Calculations on AuBa₈Cu₃ (#12) with r2SCAN yield a density of states within about 0.4 eV of the Fermi energy of 0.917 states/eV per atom, a Γ-point frequency of the computational cell's topmost phonon branch of 98.58 cm-1 and an energy of mixing ΔE_mix (reference states: Ba₂Cu and Ba₂Au, both in space group I4/mmm) of 0.361 meV atom⁻¹.
With rSCAN, we obtain for CdPb₃Sn₂Te₆ (#38) a density of states within about 0.4 eV of the Fermi energy of 0.105 states/eV per atom.